DFT results

When monoclinic ordered Au2Sn0.5Si0.25Ge0.25Sb [C2/m, no. 12] is calculated with HSE06 hybrid DFT, the calculated band gap is 0.00 eV. We ran PET-OMat-S (machine-learned potential) on the monoclinic Cu5 Pt2(001) surface [C2/c, no. 15] (17.0 Å thick) and found that its surface energy is 1.86 J/m². When the trigonal Ca1 O2 Zn1(10-10) surface [P3_121, no. 152] (15.7 Å thick) is calculated with HSE06 hybrid DFT, the mean distance to the nearest neighbour is 1.989 Å, the distance between the film's outermost nuclei is 14.40 Å and the shortest distance between two atoms is 1.818 Å. We ran MS-PBEl on a neutral H interstitial in orthorhombic Ge1 Mg1 Yb1 [Pnma, no. 62] (pure-element reservoirs, 24-atom supercell) (remark: doubtful: it includes the strain energy of another functional's geometry) and found that its formation energy is 0.22 eV. When a Bi dopant on a Te site (next to 3 Ba, 2 Ca and 1 Sr) in monoclinic ordered Ba0.5Sr0.25Ca0.25Te [P2/m, no. 10] (1/16 substitution) is calculated with DFT (PBEsol), the substitution energy is 2.65 eV. We ran r2SCAN+rVV10 on a Te dopant on an As site (6-fold site) in monoclinic As2 Se3 [C2/m, no. 12] (1/12 substitution) (remark: doubtful) and found that its substitution energy is 0.96 eV. When IrCoRhAl4 [Amm2] is calculated with r2SCAN meta-GGA, the transverse speed of sound in a polycrystal is 3.424 km/s and the elastic Debye temperature is 470.2 K. When PdPtNi3GeSi3 [Pm] is calculated with LAK (remark: doubtful: it includes the strain energy of another functional's geometry), the formation energy is -0.25 eV per atom.